First-principles data

| Formula | Space group | Theory | Lowest zone-centre optic mode frequency (negative when imaginary) [cm⁻¹] |
|---|---|---|---|
| PtV2Ge4 | R-3m | MACE-MPA-0 (machine-learned potential) | 91.17 |